orthorhombic Ga₂PbBaO₅ (space group Imma, #74), ISPIN = 1
functional: r²SCAN+U
density ρ: 7.87 g/cm3

orthorhombic chromium sesquiselenide (space group Pbcn, #60)
functional: r²SCAN+rVV10
density ρ: 5.88 g/cm3
atomization energy per atom: 3.91 eV atom⁻¹
measured: Cr2Se3 (M (monoclinic, I2/m), C2/m): density = 5.84 g/cm³ (X-ray density); Cr2Se3 (phase not stated): cohesive energy = 3.47 eV per atom (heats of formation)

orthorhombic HfSi₃ (space group Pmma, #51)
functional: DFT-r2SCAN
formation enthalpy: -0.37 eV atom⁻¹

rhombohedral Rh₂Ru₂Cr (space group R-3m, #166), double counting: fixed, bands: pbesol, kelvin: 600
functional: PBEsol+DMFT at 600 K with a fixed double counting, paramagnetic
paramagnetic DMFT band gap: 0.0 eV
m*/m_band (DMFT): 1.89
DMFT Sommerfeld coefficient per mole of formula units: 25.5 mJ/(mol K²)
local magnetic moment at long times in dynamical mean-field theory: 1.71 Bohr magnetons
instantaneous local moment (DFT+DMFT): 2.73 Bohr magnetons